Task: estimate the r2SCAN result for a vacancy of O next to interstitial H in Si2N2O [Cmc21] (charge -2, C1 symmetry, local vibrational mode: the only one, mainly a stretch of Si-H) (remark: the neighbours' giving way would lower it by roughly 3%).
Answer: anharmonic fundamental wavenumber (along this mode alone) 1771 cm-1, anharmonic first-overtone wavenumber 3493 cm-1, anharmonic fundamental wavenumber (with D in place of H) 1280 cm-1, anharmonic H/D wavenumber ratio 1.384 and anharmonic change of the wavenumber (from the harmonic one) -2.9 %

Task: estimate the r2SCAN result for interstitial H next to interstitial H in monoclinic ZrO2 [P21/c] (charge 0, C1 symmetry, local vibrational mode: the highest of 4, mainly a stretch of H-H).
Answer: anharmonic fundamental wavenumber (along this mode alone) 4026 cm-1, anharmonic first-overtone wavenumber 7818 cm-1, anharmonic fundamental wavenumber (with D in place of both H) 2896 cm-1, anharmonic H/D wavenumber ratio 1.390 and anharmonic change of the wavenumber (from the harmonic one) -5.4 %